Q: What does HISS give for interstitial oxygen near the 4H-SiC(11̄00)/SiO₂ interface (4.7 Å into the amorphous SiO2 from interface 2, bonded to 1 O + 1 Si at charge 0, bonded to 2 Si at charge -2) (remark: one site in one model; the same calculation in HSE06 missed its lab check)?
A: The U_eff (q = -1) is 0.06 eV.

Task: estimate the HSE06 result for V_In near the Al₂O₃/In₀.₅Ga₀.₅As(001) interface (As-terminated In₀.₅Ga₀.₅As) (2.3 Å into the In0.5Ga0.5As from interface 2, the lower As-terminated (001) face of In0.5Ga0.5As against Al2O3, at a site bonded to 4 As) (remark: one site in one model; the defect moves or rebonds away from this site; this method missed its lab check).
Answer: U_eff (q = 0) 0.00 eV

Task: estimate the TASK result for an O vacancy near the interface between amorphous Al₂O₃ and monolayer MoS₂, Al₂O₃ on top (6.2 Å into the amorphous Al2O3 from interface 1, at a site bonded to 3 Al) (remark: one site in one model; a nearby site is lower; a lower state of another sort isn't counted; includes a wider rearrangement of the stack; not converged with the cell's size; a lower structure may be missing; the same calculation in HSE06 missed its lab check).
Answer: U_eff (q = +1) -1.67 eV

Task: estimate the r2SCAN result for In on P's site near the interface of Al2O3 on In-terminated InP(001) (1.1 Å into the InP from interface 2, the lower cation-terminated (001) face of InP against Al2O3, at a site bonded to 4 In) (remark: one site in one model; includes a wider rearrangement of the stack; the same calculation in HSE06 missed its lab check).
Answer: U_eff (q = +3) -0.31 eV, U_eff (q = +2) 0.80 eV, U_eff (q = +1) -0.15 eV, U_eff (q = 0) 0.49 eV and U_eff (q = -1) 0.25 eV